DFT results

| Formula | Symmetry | Functional | Volume [Å^3/atom] |
|---|---|---|---|
| Na3P2SbSr3 | P-62m | DFT (PBEsol) | 26.6 |
| TeW3 | Pm-3n | DFT (PBEsol) | 16.7 |